{"formula": "tetragonal TbRu2B2", "sg": "I4/mmm", "case": "-0.5% uniaxial strain along [110]", "xc": "r²SCAN", "remark": "without LO-TO splitting", "top optical phonon [cm-1]": 582}
{"formula": "hexagonal PbGe", "sg": "P63mc", "case": "on the lattice of SnGe", "xc": "GGA-PBEsol", "density of states within about 0.2 eV of the Fermi level [states/eV per atom]": 0.111}
{"formula": "orthorhombic BeCdSSe", "sg": "Pmm2", "xc": "GLLB-SC", "mean electron mass [m_e]": 0.22}
{"formula": "tetragonal CaMgIn", "sg": "P4/nmm", "case": "at 2 GPa", "xc": "rMS-RPBEl", "remark": "doubtful", "density of states within about 0.2 eV of the Fermi level [states/eV per atom]": 0.423}